First-principles data

Calculations on the O interstitial near the SiO2/Si(001) interface (model 2) (5.7 Å from interface 2 on the a-SiO2 side, q = 0: 1 O + 1 Si neighbours, q = -2: 2 Si neighbours) with TASK (remark: one site in one model; the same calculation in HSE06 missed its lab check) yield a 0/-2 CTL with respect to the VBM of Si of 0.07 eV.

With r2SCAN, we obtain for a silicon vacancy with 4 added hydrogen atoms near the interface of Si3N4 on silicon(001) (Si side of interface 1, d = 1.2 Å) (remark: one site in one model; one charge is only metastable; a nearby site is lower; a lower state of another sort isn't counted; includes a wider rearrangement of the stack; its depth differs with its charge; the same calculation in HSE06 missed its lab check) a +2/+1 CTL with respect to the VBM of Si of -0.78 eV.

With HISS, we obtain for an O vacancy near the interface of a HfO2 and SiO2 bilayer on Si(001), HfO2 outermost (a-HfO2 region, 0.1 Å from interface 3 (second interface of SiO2 with HfO2), 2-fold Hf, 1-fold Si coordinated) (remark: one site in one model; one charge is only metastable; the same calculation in HSE06 missed its lab check) a +1/0 CTL with respect to the VBM of Si of -0.83 eV.

With HSE06, we obtain for near-interface O interstitial in HfO2/Si(001) (0.9 Å into the Si from interface 2, lower (001) face of Si against HfO2, bonded to 2 Si at charge 0 and to 2 Si at charge -2) (remark: one site in one model; one charge is only metastable; its rebonding leaves an atom further out short of a bond; the defect moves or rebonds away from this site; this method missed its lab check) a -1/-2 CTL with respect to the VBM of Si of -0.45 eV, a trap level depth Ec − Et for the -1/-2 transition, relative to Ec of silicon of 1.57 eV, a -1/-2 trap level above the valence band edge of amorphous HfO2 of 2.41 eV and a trap level (-1/-2) below EC of a-HfO2 of 3.14 eV.

Calculations on near-interface C interstitial in Si4O5N2/Si(001) (0.7 Å into the Si from interface 2, bonded to 1 H + 3 Si at charge +2, bonded to 3 Si at charge -2) with HISS (remark: one site in one model; the defect moves or rebonds away from this site; the same calculation in HSE06 missed its lab check) yield a +2/+1 CTL with respect to the VBM of Si of 0.31 eV and a +1/0 CTL with respect to the VBM of Si of 0.37 eV.

Calculations on near-interface O interstitial in Al2O3/Si(001) (0.6 Å into the Si from interface 2, the lower (001) face of Si against Al2O3, bonded to 2 Si at charge 0, bonded to 2 Al at charge -2) with HSE06 (remark: one site in one model; a metastable level; not converged with the cell's size; its depth differs with its charge; this method missed its lab check) yield a -1/-2 CTL with respect to the VBM of Si of 0.57 eV, a trap level depth Ec − Et for the -1/-2 transition, relative to Ec of silicon of 0.56 eV, a -1/-2 trap level above the valence band edge of amorphous Al2O3 of 4.00 eV and a trap level (-1/-2) below EC of a-Al2O3 of 1.44 eV.